{"formula": "antipolar o-HfO₂ (Pbca) with 3.12% of cation sites occupied by La and 3.12% by V", "case": "zero stress, one Hf₃₀LaVO₆₄ special quasirandom structure (SQS)", "xc": "r2SCAN", "remark": "not checked against measurements", "minimum pseudocubic lattice parameter [Å]": 5.018, "median of the three pseudocubic lattice parameters [Å]": 5.077, "long-axis lattice parameter of the pseudocubic cell [Å]": 5.236}
{"formula": "bare molybdenum (110) substrate", "case": "band of the symmetric Mo-C stretch of CH3 bonded to three Mo (one mode per cell) at the reacting site after the step InMe3 → InMe2* + Me*, supercell cross-section 1.1 nm²", "xc": "rev-vdW-DF2", "remark": "such values missed their lab check in r2SCAN+rVV10; the product may have lower forms", "harmonic frequency ω [cm-1]": 401}
{"formula": "gaseous SnH2(tBu)", "case": "name: (tert-butyl)dihydridotin", "xc": "binary-encounter-Bethe (BEB) theory on G0W0 levels//ωB97X-D3(BJ)", "remark": "not checked against measurements", "electron-impact total ionization cross section (TICS) at 8 eV [Å²]": 0.0287, "electron-impact total ionization cross section (TICS) at 10 eV [Å²]": 0.477, "electron-impact total ionization cross section (TICS) at 12 eV [Å²]": 1.27, "electron-impact total ionization cross section (TICS) at 15 eV [Å²]": 3.33, "electron-impact total ionization cross section (TICS) at 20 eV [Å²]": 7.52, "electron-impact total ionization cross section (TICS) at 30 eV [Å²]": 13.0}
{"formula": "reactant complex of the gas-phase protolysis TaHCp2(OH)2 + H2O → TaCp2(OH)3 + H2", "case": "spin singlet", "xc": "PW6B95-D3(BJ)//ωB97X-D3(BJ)", "remark": "not checked against measurements", "enthalpy change from the free reactants at 298 K [kJ/mol]": -31.2}
{"formula": "a-In–Ga–Zn–O with cation ratio In:Ga:Zn = 5:1:6", "case": "O atom (bonded to 1 Ga and 2 Zn; 3.09 Å from the defect) at an O vacancy (charge +2; the missing O was bonded to 3 In and 1 Ga; nearest metals In at 2.4 Å, In at 2.5 Å, Ga at 2.6 Å, In at 2.8 Å and Zn at 3.4 Å)", "xc": "r2SCAN", "remark": "such values missed their lab check; a learned potential made the glass", "¹⁷O quadrupole coupling constant (C_Q) [MHz]": 5.34, "η (EFG)": 0.47}
{"formula": "SiBr₂I* dissociation into SiBrI* + Br* on ScSi(010) (Sc/Si termination, c < a < b setting)", "xc": "harmonic transition-state theory on RPBE//rev-vdW-DF2", "remark": "further bonds break past the saddle", "log₁₀ of the forward rate constant k_f (s⁻¹) at 200 °C": 12.0, "log₁₀ of the forward rate constant k_f (s⁻¹) at 300 °C": 12.1, "log₁₀ of the forward rate constant k_f (s⁻¹) at 400 °C": 12.2, "log10 of the reverse rate constant in s⁻¹ at 300 °C, per site at unit coverages": 2.0}
{"formula": "MoP", "sg": "P-6m2", "case": "dissolved Zn, rich limits set by the pure elements or spontaneous vacancies, ignoring other compounds", "xc": "r2SCAN", "remark": "this method missed its lab check; this route is in doubt", "Mo-rich equilibrium activation enthalpy of diffusion via V_Mo, with its most stable site as the zero of energy [eV]": 7.90, "Q (V_Mo mechanism, equilibrium, P-rich, from the most stable site) [eV]": 4.47}
{"formula": "amorphous Ta2O5 between TiN(001) electrodes", "case": "model's only Ta atom bonded to four O and one N in the amorphous Ta2O5 in a stack", "xc": "PBEsol on r²SCAN geometries", "remark": "atoms' shifts narrowly missed their lab check; one small model of the interface; the shift's zero is unsure by a few tenths of an eV", "initial-state Ta 4f binding-energy shift (relative to the mean line 3 to 5.5 Å from the metal in the amorphous Ta2O5) [eV]": 0.08}
{"formula": "fluorinated monoclinic HfO2(001), with 7.6 bridging F per nm²", "case": "surface Hf atom (bonded to 4 O and 2 F, and to F of the adsorbate; 1.1 Å below the adsorbate-free surface's top heavy atom; one of 2 alike) beside reacted hexafluorobutadiene (split into C4F5 (on Hf and O) and F (on Hf)), coverage 0.95 per nm²", "xc": "r²SCAN+rVV10", "remark": "one of several forms of this termination; the surface is metastable, as it has a lower form; other products may be lower", "smallest bond length d(Hf–O) [Å]": 1.92, "largest bonded Hf–O distance [Å]": 2.20, "smallest bond length d(Hf–F) [Å]": 2.09, "largest bonded Hf–F distance [Å]": 2.14, "distance from surface Hf to the bonded F atom of the adsorbate [Å]": 2.35}
{"formula": "α-cristobalite SiO2(101) with 4.9 single silanols per nm²", "case": "band of the Si-O stretch of OH bonded to Si (mixed with the bend of OH bonded to Si; motion of the slab's own bonds; 8 modes per cell) at the reacting site before the step O-H* + SiPh(OMe)3 → O-SiPh(OMe)2* + MeOH, 1.6 nm² cell", "xc": "rev-vdW-DF2", "d_avg of the bonds involved in the stretching mode [Å]": 1.644}
{"formula": "gaseous IrH(acac)(CH3)(cod)", "case": "acac: acetylacetonate, cod: 1,5-cyclooctadiene", "xc": "ωB97X-D3(BJ)", "remark": "a species has a lower, rearranged form", "μ_tot [D]": 2.14}
{"formula": "gaseous Hf(GeH3)(NMe2)3", "case": "name: tris(dimethylamido)(germyl)hafnium", "xc": "binary-encounter-Bethe (BEB) theory on G0W0 levels//ωB97X-D3(BJ)", "remark": "not checked against measurements", "electron-impact total ionization cross section (TICS) at 10 eV [Å²]": 1.15, "electron-impact total ionization cross section (TICS) at 12 eV [Å²]": 3.19, "electron-impact total ionization cross section (TICS) at 15 eV [Å²]": 7.28, "electron-impact total ionization cross section (TICS) at 20 eV [Å²]": 15.5, "electron-impact total ionization cross section (TICS) at 30 eV [Å²]": 26.7, "electron-impact total ionization cross section (TICS) at 50 eV [Å²]": 35.0}
{"formula": "acid hydrolysis of the Si–N bond in the silicon nitride cluster model Si(NH₂)₃-NH₂ by H₃O⁺ in aqueous solution", "case": "6 additional explicit water molecules, 1 M etchant, associative mechanism", "xc": "r²SCAN-D4/SMD//B3LYP-D4", "remark": "this method missed its lab check; ωB97M-V's Si-N barriers are far below those from measured etch rates", "activation free energy at 25 °C (largest rise from the reactants or any earlier minimum, on or off the pathway) [kJ/mol]": 42.0, "log₁₀(k_TST/s⁻¹) per bond (25 °C, [etchant] = 1 M)": 5.4}
{"formula": "hydroxylated bixbyite In₂O₃(111) (3.4 bridging OH nm⁻²)", "case": "etch step *In + *OH + HBr(g) → *In-Br + H2O(g) (HBr turning OH into H2O), supercell cross-section 1.78 nm²", "xc": "rev-vdW-DF2//r²SCAN+rVV10", "remark": "not checked against measurements", "energy of reaction for infinitely separated reactants and products [eV]": -0.74, "E(separated products) − E(separated reactants) at the best site found [eV]": -1.19, "reaction energy from separated reactants to adsorbed products [eV]": -1.65}
{"formula": "Hf₂Si₂O₅N₂ (amorphous)", "case": "one Ar atom, at one cell's bottleneck, in a ring of 3 Hf, 1 Si, 3 N and 1 O atoms, centred 2.22 Å from the nearest atom of the undisturbed glass, closest contact Ar to N 2.50 Å", "xc": "rev-vdW-DF2 on r²SCAN+rVV10 geometries", "remark": "not checked against measurements; a learned potential made the glass", "E_a for permeation (highest transition state on the easiest route through the glass vs. the free gas) [eV]": 3.37, "E_a for diffusion (highest transition state on the easiest route through the glass vs. the most stable site) [eV]": 3.06}
{"formula": "gaseous Cr(CO)5(PF3)⁻", "case": "doublet, anion of: pentacarbonyl(trifluorophosphine)chromium", "xc": "ωB97X-D3(BJ)", "maximum C–Cr–P valence angle [°]": 178}
{"formula": "the aqueous cleavage of the V-O bond of VO(OH)2-OVO(OH)2 (a cluster model of V2O5) by H2O2 (keeping its O-O bond)", "case": "3 further explicit waters, etchant at 1 mol/L, a path on which the metal first binds the new group", "xc": "r²SCAN-D4/SMD//B3LYP-D4", "remark": "this method missed its lab check; includes the metal's uptake of water; the metal may hold too few waters; forms with a further bridge, which can be much lower, were left out", "free energy of the V–O bond-breaking transition state TS4 relative to the isolated reactants at 25 °C [kJ/mol]": 16.3, "Gibbs free energy of the product complex relative to the separated reactants at 25 °C [kJ/mol]": 5.9}
{"formula": "a (001) superlattice of perovskite SrTiO3 and SrZrO3", "case": "2 and 2 cation planes in turn, stress-free", "xc": "HSE06 on r²SCAN+rVV10 geometries", "remark": "not checked against measurements", "energy with respect to 0.5 SrTiO₃ + 0.5 SrZrO₃ in their perovskite phases [meV per formula unit]": 62.3}
{"formula": "In-Ga-O in the amorphous phase (In:Ga at. ratio 1:1)", "case": "In atom (bonded to 4 O and 1 H; to 5 O without the defect; 1.91 Å from the defect) at an O vacancy holding one H (charge -1; as H on metal; the missing O was bonded to 1 In and 3 Ga; nearest metals In at 1.5 Å, Ga at 1.7 Å, Ga at 2.1 Å, Ga at 2.7 Å and Ga at 3.0 Å)", "xc": "r2SCAN", "remark": "not checked against measurements; a learned potential made the glass; metals trap two of the electrons, and in HSE06 such forms are almost never as stable as charge +1; includes a lasting rearrangement of the glass; without the cell's charged background, about 0.2 eV higher per unit of positive charge; with the core hole its sign may differ", "initial-state contribution to the In 1s binding energy shift from the average over In atoms in the defect-free film [eV]": 0.23, "initial-state ΔBE(In 1s) vs. the same atom without the defect [eV]": -0.11}
{"formula": "a-InGaZnO₄", "case": "Ga atom (bonded to 4 O; 2.49 Å from the defect) at an O vacancy (charge +2; the missing O was bonded to 1 In, 1 Ga and 2 Zn; nearest metals Zn at 2.2 Å, Zn at 2.4 Å, Ga at 2.5 Å, In at 2.6 Å and Ga at 3.5 Å)", "xc": "HSE06 on r²SCAN geometries", "remark": "such values missed their lab check; a learned potential made the glass; the sign means little, as η is near 1", "gallium-71 quadrupolar coupling C_Q [MHz]": -17.6}
{"formula": "the reaction Ni(C2H5)Cl* + H* → NiCl* + C2H6* on Al-terminated NiAl(100)", "xc": "r²SCAN+rVV10//rev-vdW-DF2", "remark": "this method puts whole depositions too far uphill", "reaction energy with each species adsorbed separately [eV]": 0.66}
{"formula": "In-Zn-O in the amorphous phase (In:Zn at. ratio 1:3)", "case": "In atom (bonded to 6 O at 2.05 to 2.43 Å), quenched structure 6, no defects", "xc": "r²SCAN with semicore states", "remark": "such values missed their lab check, which had only other elements; a learned potential made the glass; the sign means little, as η is near 1", "nuclear quadrupole interaction constant C_Q(¹¹⁵In) [MHz]": 215}
{"formula": "tetragonal strontium titanate", "sg": "#140", "case": "Rh atom occupying a Ti lattice site (Rh_{Ti}), charge +1, spin 1, about C1 symmetry, nucleus: O with 1 Rh at 1.86 Å, 1 Ti at 2.14 Å and 2 Sr at 2.68 to 2.75 Å, 1.86 Å from the atom with the most spin", "xc": "HSE06", "remark": "some of the distortion may be the host's own", "p contribution to the site's PAW-sphere spin magnetisation [electrons]": 0.251}
{"formula": "(CH3)2NNH2 adsorbed on Rh(111) precovered with 6.0 Cl per nm²", "case": "1.01 nm² cell", "xc": "rev-vdW-DF2", "shortest N–Rh bond length between adsorbate and surface [Å]": 2.11, "internal C-N bond length of the adsorbate [Å]": 1.48, "intramolecular N–N bond length of the adsorbed species [Å]": 1.47}
{"formula": "hexagonal boron nitride", "sg": "#194", "case": "layered hexagonal, tensile strain along [101̄0], remaining stress components relaxed to zero", "xc": "r²SCAN+rVV10", "elastic strain energy per atom under a tensile strain of 15% [meV/atom]": 425.4, "elastic strain energy per atom under a tensile strain of 17.5% [meV/atom]": 544.8, "elastic strain energy per atom under a tensile strain of 20% [meV/atom]": 664.3, "elastic strain energy per atom under a tensile strain of 22.5% [meV/atom]": 777.1}
{"formula": "α-germanium", "case": "N-N pair (N_{Ge}–N_{Ge}), at the measured lattice, charge 0, D3d symmetry, local vibrational mode: the 3rd highest of 3", "xc": "PBEsol", "remark": "the cell may be too small", "harmonic frequency calculated in the 64-atom host supercell with one k-point [cm-1]": 298}
{"formula": "A-lanthanum oxide", "case": "F-Zr pair (F_{O}–Zr_{La}), most stable configuration of each charge state", "xc": "r2SCAN", "remark": "not checked against measurements", "lowest principal value of the force dipole tensor at defect charge q = 0 (positive when it dilates the crystal) [eV]": -3.7, "middle principal value of the elastic dipole tensor P_ij at q = 0 (positive = expands the crystal) [eV]": -0.1, "largest eigenvalue of the defect force-dipole tensor at charge 0 (positive when the defect expands the lattice) [eV]": 2.2}
{"formula": "gaseous B(NH2)3", "case": "name: triaminoborane", "xc": "G0W0@ωB97X-D3(BJ)//ωB97X-D3(BJ)", "binding energy of occupied level 1, counted from the highest, with levels of like energy grouped [eV]": 9.3, "binding energy of occupied level 2, counted from the highest, with levels of like energy grouped [eV]": 12.0, "binding energy of occupied level 3, counted from the highest, with levels of like energy grouped [eV]": 14.3, "binding energy of occupied level 4, counted from the highest, with levels of like energy grouped [eV]": 15.9, "binding energy of occupied level 5, counted from the highest, with levels of like energy grouped [eV]": 17.3, "binding energy of occupied level 6, counted from the highest, with levels of like energy grouped [eV]": 17.8}
{"formula": "bare GaN(101̄0) surface", "case": "ordered monolayer of the thiol C11H24OS (R-SH → RS* + H*, R = 11-hydroxyundecyl, H* on a surface anion), molecules packed at 2.43 per nm², 2 to a cell", "xc": "rev-vdW-DF2", "remark": "this kind of calculation missed its lab check", "monolayer thickness d between the uppermost atoms of the uncoated substrate and of the molecules, neglecting H [Å]": 9.0}
{"formula": "an extra Ir atom in amorphous MgSiO3", "case": "mean over cells' lowest sites", "xc": "DD-PBE0 on r²SCAN geometries", "remark": "not checked against measurements; a learned potential made the glass", "triple donor level (+2/+3) above E_v [eV]": 3.44, "double donor level (+1/+2) above E_v [eV]": 3.45, "donor level (0/+1) above E_v [eV]": 4.35, "acceptor level (-1/0) above E_v [eV]": 5.14}
{"formula": "reaction Ru(CO)₅* + O* → Ru(CO)₄* + CO₂* on Ru(0001) precovered with 5.0 O per nm²", "case": "cell cross-section 1.59 nm^2", "xc": "rev-vdW-DF2", "remark": "this method missed its lab check on clean surfaces' barriers; the barrier may be far too high, as the path may not begin at the reactant's lowest pose; the clean surface was searched harder than the layer; the clean surface's cell may differ in width; the clean surface's value is doubtful", "transition-state destabilisation relative to the clean surface, both energies referenced to the gas (positive = less stable) [eV]": 2.26}
{"formula": "cubic diamond (carbon)", "case": "Be-H pair (Be_{C}–Hᵢ), charge 0, spin 1/2, about Cs symmetry, nucleus: Be with 1 H at 1.25 Å and 4 C at 1.58 to 1.87 Å, part of the defect, 1.8 Å from the atom with the most spin", "xc": "PBEsol on HSE06 geometries", "remark": "probably depends on the cell's size", "⁹Be Fermi contact parameter [MHz]": -2.82, "dipolar hyperfine coupling constant T of ⁹Be (A∥ = a_iso + 2T) [MHz]": -2.01, "C_Q(⁹Be) [MHz]": -2.27, "site spin magnetisation (Voronoi-cell integration) [electrons]": 0.061}